Crystal, Symmetry, System, Method, "Band-gap energy of the bands employed, from HSE06 with spin-orbit coupling (SOC) [eV]"
Cu2InGaTe4, "I-4, #82", -, r²SCAN's bands fitted to HSE06's (with spin-orbit coupling), 0.99
ZnAlAsS, "R3m, #160", -, r²SCAN's bands fitted to HSE06's (with spin-orbit coupling), 2.20
defect chalcopyrite CdAl2Se4, I-4, -, r²SCAN's bands fitted to HSE06's (with spin-orbit coupling), 3.00
Li2GeTe3, "Cmc21, #36", -, r²SCAN's bands fitted to HSE06's (with spin-orbit coupling), 1.28
Ag2CdSnTe4, "I-4, #82", "temperature: 900, bands: hse06, carriers: electrons, doping: 19", r²SCAN's bands fitted to HSE06's (with spin-orbit coupling), 0.55
Zn2TeS, "I-42d, #122", "temperature: 600, bands: hse06, carriers: holes, doping: 19", r²SCAN's bands fitted to HSE06's (with spin-orbit coupling), 2.30
Ga2SiSe, "I-42d, #122", -, r²SCAN's bands fitted to HSE06's (with spin-orbit coupling), 1.68
InAlSb2, "P-4m2, #115", -, r²SCAN's bands fitted to HSE06's (with spin-orbit coupling), 0.96
Ge4SeS3, "P-1, #2", -, r²SCAN's bands fitted to HSE06's (with spin-orbit coupling), 1.60
chalcopyrite ZnSiAs2, I-42d, -, r²SCAN's bands fitted to HSE06's (with spin-orbit coupling), 1.63
ZrCuSiAs-type LaZnAsO, P4/nmm, -, r²SCAN's bands fitted to HSE06's (with spin-orbit coupling), 1.22
Al2Te2Se, Imm2, -, r²SCAN's bands fitted to HSE06's (with spin-orbit coupling), 2.58
SrSnI4, "C2/m, #12", -, r²SCAN's bands fitted to HSE06's (with spin-orbit coupling), 2.81
MoSeS, "P-3m1, #164", -, r²SCAN's bands fitted to HSE06's (with spin-orbit coupling), 1.29
MgHgSeS, P3m1, "temperature: 900, bands: hse06, carriers: electrons, doping: 19", r²SCAN's bands fitted to HSE06's (with spin-orbit coupling), 1.48
Be2PbGeAs4, I-4, -, r²SCAN's bands fitted to HSE06's (with spin-orbit coupling), 0.30
Cd4Te2SeS, "I-42m, #121", -, r²SCAN's bands fitted to HSE06's (with spin-orbit coupling), 1.16
Sr3Ge2O7, "I4/mmm, #139", -, r²SCAN's bands fitted to HSE06's (with spin-orbit coupling), 3.42
Zn5Se4S, "I-4, #82", "temperature: 900, bands: hse06, carriers: holes, doping: 19", r²SCAN's bands fitted to HSE06's (with spin-orbit coupling), 2.38
chalcopyrite CuAlTe2, -, "temperature: 600, bands: hse06, carriers: holes, doping: 19", r²SCAN's bands fitted to HSE06's (with spin-orbit coupling), 2.07
stannite Cu2ZnGeS4, -, "temperature: 300, bands: hse06, carriers: electrons, doping: 19", r²SCAN's bands fitted to HSE06's (with spin-orbit coupling), 1.70
chalcopyrite MgGeAs2, -, -, r²SCAN's bands fitted to HSE06's (with spin-orbit coupling), 1.50
Sr3GeBr2, C2/m, "temperature: 600, bands: hse06, carriers: holes, doping: 19", r²SCAN's bands fitted to HSE06's (with spin-orbit coupling), 0.64
anorpiment (As2S3), P-1, -, r²SCAN's bands fitted to HSE06's (with spin-orbit coupling), 2.62